First-principles data

body-centered cubic Rb by AM05 -> N(E) within ~0.4 eV of EF 0.905 states/eV per atom
InGa2N3 (P3m1), on the lattice of InAl2N3 by HSE -> calculated smallest valence-to-conduction band gap at the same k-point 1.793 eV